* Sr3CoC3PN2 (Pm): r²SCAN50 (remark: doubtful: the cell and its end members may not have kept one structure) energy of mixing from Sr3CoC3N3 and Sr3CoC3P3 in the P63/m structure 9.706 meV/atom